crystal  symmetry  measured  functional  shear modulus [GPa]  Young's modulus [GPa]
C3Ta5W  P3m1, no. 156  -  r²SCAN  152  386
eta-Hf4Ni2O  -  -  r²SCAN  85  217
rock-salt CZr  -  shear modulus = 164.5 GPa, Young's modulus = 400 GPa (B1)  r²SCAN  172  413
Hf2O6Pb  Pbcn, no. 60  -  r²SCAN  72  190
eta-Hf3N2  R-3m  -  r²SCAN+rVV10  154  377
Er2IrRu  Fm-3m, no. 225  -  r²SCAN  66  172
rhombohedral BaTiO3  R3m  BaTiO3 (P4mm): Young's modulus = 110 GPa (ceramic, poled); BaTiO3 (tetragonal, P4mm): shear modulus = 67 GPa (polycrystal, 293 K)  r²SCAN  52  137
Ti4W2O  Fd-3m  -  r²SCAN  63  169
defect pyrochlore KO3Ta  -  KO3Ta (Pm-3m): shear modulus = 124 GPa, Young's modulus = 316 GPa  r²SCAN  92  226
AlGaN4TiZn  Pc, no. 7  -  r²SCAN  87  225
C3Pa2Y  I4/mmm, no. 139  -  r²SCAN  85  219
Ca4Hf3GeO12  P-1  -  r²SCAN  101  254
δ-NW  P-6m2, no. 187  NW (phase not stated): Young's modulus = 390 GPa (single crystal)  r²SCAN  175  459
B2Ni3Ta4  P-62m, no. 189  -  r²SCAN  103  269
CoVW2  P4/mmm, no. 123  -  GGA-PBEsol  82  222
Bi2Ca4O9  P-3c1, no. 165  -  r²SCAN  50  131